Calculated properties

Task: estimate the r2SCAN result for IrSbTe [Pmn2_1] (with the lattice vectors of IrAsTe).
Answer: Debye temperature from elastic wave velocities 336.4 K

Q: What does PBEsol give for Y4CoRhPd [P2/m]?
A: The Debye temperature from elastic wave velocities is 264.2 K.

Q: What does PBEsol give for BaSrSTe [R3m]?
A: The Debye temperature from elastic wave velocities is 227.9 K.

Q: What does PBEsol give for BaLaFeSnO6 [Pc] (remark: not the ground state)?
A: The Debye temperature from elastic wave velocities is 443.3 K.

Task: estimate the PET-MAD-S 1.6 (machine-learned potential) result for B7AlAs2Sb6 [Pm].
Answer: Debye temperature from elastic wave velocities 450.2 K

Q: What does PBEsol give for HfCu2Zn [P4/mmm] (with the lattice vectors of TiCu2Zn)?
A: The Debye temperature from elastic wave velocities is 316.4 K.

Task: estimate the PBEsol result for LaHfP2 [R-3m].
Answer: Debye temperature from elastic wave velocities 355.2 K

Q: What does PBEsol give for Pt3Ir2Al [Cmmm]?
A: The Debye temperature from elastic wave velocities is 319.1 K.

Q: What does PBEsol give for Sc2HfIn [P4/mmm]?
A: The Debye temperature from elastic wave velocities is 301.1 K.

Q: What does PBEsol give for MgMnRh2 [R-3m]?
A: The Debye temperature from elastic wave velocities is 410.6 K.

Q: What does PET-OMAD-S (machine-learned potential) give for La4Y2Ge3Se3 [Cm]?
A: The Debye temperature from elastic wave velocities is 212.6 K.

Q: What does r2SCAN give for Lu2CrAlO6 [P4/mmm] (remark: not the ground state)?
A: The Debye temperature from elastic wave velocities is 586.3 K.

Task: estimate the MACE-MPA-0 (machine-learned potential) result for Sr2Au2Bi [P4/mbm].
Answer: Debye temperature from elastic wave velocities 147.1 K

Q: What does vdW-DF2 give for KO2Cl [Cmcm]?
A: The Debye temperature from elastic wave velocities is 258.1 K.

Task: estimate the r2SCAN result for YHfPt2 [P4/mmm].
Answer: Debye temperature from elastic wave velocities 209.1 K

Task: estimate the HSE06 result for SrCa3Rh2Ag2N2 [Fmmm].
Answer: Debye temperature from elastic wave velocities 330.5 K

Q: What does r2SCAN give for KScBi2O6 [R3]?
A: The Debye temperature from elastic wave velocities is 350.8 K.

Q: What does PBEsol+D3(BJ) give for Li2CdSiTe4 [I-42m]?
A: The Debye temperature from elastic wave velocities is 171.0 K.

Task: estimate the HSE06 result for Y4SnAsS2 [P2/m].
Answer: Debye temperature from elastic wave velocities 347.8 K

Q: What does PBEsol give for YRhH6 [R-3m]?
A: The Debye temperature from elastic wave velocities is 519.0 K.

Q: What does PBEsol give for Mg2CuAlTe4 [I-42m]?
A: The Debye temperature from elastic wave velocities is 203.9 K.

Q: What does r2SCAN give for VRh2 [I4/mmm] (with the lattice vectors of CrRh2)?
A: The Debye temperature from elastic wave velocities is 453.5 K.

Q: What does PBEsol give for KZnCoH6 [P312]?
A: The Debye temperature from elastic wave velocities is 380.5 K.

Task: estimate the vdW-DF-cx result for TlNa2Bi [Pmmn].
Answer: Debye temperature from elastic wave velocities 165.8 K

Task: estimate the PET-OMat-S (machine-learned potential) result for NiGeO3 [R-3] (R-3 ordered phase, 62% dissimilar pairs) (remark: not the ground state).
Answer: Debye temperature from elastic wave velocities 473.3 K

Q: What does PBEsol give for BaCuGa2 [Cmcm]?
A: The Debye temperature from elastic wave velocities is 243.8 K.

Q: What does PBEsol give for double perovskite Cs2CuSbCl6?
A: The Debye temperature from elastic wave velocities is 192.4 K, the elastic stiffness coefficient c11 is 53.91 GPa, the elastic stiffness coefficient c12 is 24.68 GPa, the elastic stiffness coefficient c13 is 30.71 GPa, the elastic stiffness coefficient c33 is 46.79 GPa and the elastic stiffness coefficient c44 is 14.52 GPa.

Q: What does HSE06 give for Rb2GeBr2I2 [I4/mmm]?
A: The Debye temperature from elastic wave velocities is 131.1 K.

Q: What does r2SCAN give for Nb4Ru5Ag [C2/m]?
A: The Debye temperature from elastic wave velocities is 373.6 K.

Task: estimate the PET-MAD-S 1.6 (machine-learned potential) result for Ir3Rh3Pt2Al8 [C2/m] (remark: doubtful: it relaxed to a cell whose proportions differ from the given one's by over 8%).
Answer: Debye temperature from elastic wave velocities 346.3 K

Task: estimate the r2SCAN result for HfGe [Pnma] (with the lattice vectors of HfSi).
Answer: Debye temperature from elastic wave velocities 357.7 K

Q: What does PBEsol give for HfCdGa2 [P4/mmm] (with the lattice vectors of HfZnGa2)?
A: The Debye temperature from elastic wave velocities is 348.2 K.